LiPdIn$_2$ (Fm$\bar{3}$m, #225)
functional: PBE
cell volume per atom: 18.3 Å3/atom

Cu2GaInO4 (P-3m1)
functional: PBEsol
cell volume per atom: 12.3 Å3/atom